Simulation summary

Formula	Case	Method	Remark	Rigid separation energy of neutral H2O from the surface (no atoms relaxed) [eV]
(-111) surface of monoclinic HfO2, hydroxylated with 2.3 terminal and 2.3 bridging OH groups per nm², after addition of 0.8 HCl per nm²	recoil ejection of H2O from the surface, center-of-mass impulse on H2O along the outward normal, with its O atom 0.59 Å below the highest atom and 1 O-Hf bond to the substrate, cell area 1.31 nm², T = 0 K	DFT-r2SCAN	not checked against measurements	1.82